Calculated properties

According to rVV10, ordered VSe1.25S0.75 in Cm has a net magnetization of 0.2 μB per atom. According to LDA, CdZnSn2O6 in R3 (remark: doubtful: it includes the strain energy of another functional's geometry) has a ΔE_f of -1.8 eV/atom. According to TASK, HfSn3SSe7 in P3m1 has a hole effective mass (harmonic mean over directions) of 0.361 m_0. At the PBEsol level, V3CuN in Pm-3m shows a theoretical electronic band gap of 0.0 eV. At the AM05 level, scheelite-type barium tungstate shows a ΔE_f of -2.7 eV/atom. In experiments on it, the formation enthalpy is -402 kcal/mol (298 K). At the r2SCAN level, LiIrS2 in P-3m1 (remark: doubtful) shows an electron band mass of 0.59 m_0. According to optPBE-vdW, Pb7S3Se4 in R3m (remark: doubtful: it includes the strain energy of another functional's geometry) has a ΔE_f of -0.6 eV/atom. At the HSE06 level, B3AlP2Sb2 in P3m1 shows a ΔE_f of 0.1 eV/atom.